Calculated properties

[r²SCAN+rVV10] Sr₄GeP₄ in P-43n: electron density of states mass = 2.1 m_e, effective density of conduction states at 300 K = 7.4e+19 per cm³, distance to the next conduction band = 0.00 eV, hole mass = 1.2 m_e, hole density of states mass = 2.4 m_e, effective density of valence states at 300 K = 9.3e+19 per cm³